DFT results

With PBE0, we obtain for BaCaSiO3(CN2) in Cc a calculated minimum direct band gap of 5.69 eV, a calculated band-gap energy (incl. SOC) of 5.58 eV, a density of 3.39 g/cm³ and an E_compound − E_competing phases of 33 meV per atom.

Calculations on the (210) Rb2SnTe4 surface in Pnma with r2SCAN+rVV10 (remark: may be polar) yield a specific surface energy of 0.34 J/m2.